BeS₄Zn₃ (P-43m) by MACE-MPA-0+D3(BJ) (machine-learned potential) → frequency of the lowest Γ-point optical mode (negative values denote imaginary frequencies) 88.91 cm-1